Task: estimate the HSE06 (partly with r²SCAN force constants) + T-matrix and Boltzmann transport result for an aluminum dopant on a carbon site (Al_C) in β-silicon carbide (charge +3, 2 unpaired electrons, Al relaxed off the site, like an interstitial beside a vacancy, no free-carrier scattering, 1e20 defects/cm³) (remark: the same calculation in r2SCAN missed its lab check on dopants that give free carriers; the defect's scattering is probably a little low; leaves out scattering by the defect's spin or reorientation; may not be converged in the phonon mesh; from a small supercell, whose images affect the defect strongly).
Answer: lattice thermal conductivity at room temperature with defect scattering from force-constant changes only 183 W m⁻¹ K⁻¹

Q: What does PBE0-D3(BJ) give for the gas-phase reaction Cu(acac)2 + HF → CuF(acac) + Hacac (acac: acetylacetonato) (remark: not checked against measurements)?
A: The reaction enthalpy ΔHr at T = 298 K is 68.3 kJ/mol and the entropy of reaction, ΔS_rxn (T = 298 K, P = 1 bar) is 65 J/(mol K).

Task: estimate the r²SCAN+rVV10 on rescaled rev-vdW-DF2 geometries result for the Sb_Co defect 0.9 Å beneath the Co/Si-terminated (100) surface of CoSi (Sb relaxes off the site) (remark: the same calculation in rev-vdW-DF2 missed its lab check on pure metals; the slab may have a lower magnetic state; the clean slab may be magnetic).
Answer: ΔE for host + SbH3(g) → host with Sb replacing one Co + 3/2 H2(g) + Co(s, ferromagnetic) -1.41 eV

Q: What does RPBE//rev-vdW-DF2 give for the reaction Al(C2H5)2(Cp)* → Al(C2H5)2* + (Cp)* on Al/Co-terminated CoAl(110) (remark: this method puts whole depositions too far uphill)?
A: The reaction energy with each species adsorbed separately is 0.06 eV.

Task: estimate the transition-state theory on rev-vdW-DF2//r²SCAN+rVV10 result for the reaction BuCN → C5H8N* + H* (by C-H scission; BuCN = pentanenitrile) on clean Ru(0001) surface (1.01 nm² cell, gas at 10 Pa) (remark: this method missed its lab check on sticking probabilities; assumes that the H is carried off).
Answer: log₁₀ of the net reaction rate per surface site (s⁻¹) at 150 °C, side reactions ignored 4.4, log₁₀ of the net reaction rate per surface site (s⁻¹) at 250 °C, side reactions ignored 4.4, log₁₀ of the net reaction rate per surface site (s⁻¹) at 350 °C, side reactions ignored 4.4 and log₁₀ of the net reaction rate per surface site (s⁻¹) at 450 °C, side reactions ignored 4.3

Task: estimate the r²SCAN+rVV10 result for C5H5N adsorbed on clean Cu(100) (coverage 0.99 per nm², intact).
Answer: slab deformation energy 0.17 eV, adsorbate preparation energy 0.33 eV, adsorbate-surface interaction energy relative to the deformed fragments -1.71 eV and nonlocal vdW term of the adsorption energy -0.56 eV

Task: estimate the RPBE result for the symmetrical tilt grain boundary (11-25)[1-100] in hcp osmium (remark: not checked against measurements).
Answer: W_sep (work of separation) 4.73 J/m²

Task: estimate the rev-vdW-DF2//r²SCAN+rVV10 result for initially clean Pt(111) after adsorption of 3.7 H atoms per nm² (0.80 nm² cell) (remark: r2SCAN+rVV10 missed its lab check on level shifts; r2SCAN+rVV10's magnetism here may be an artefact).
Answer: work function 5.75 eV and work function change upon surface modification -0.17 eV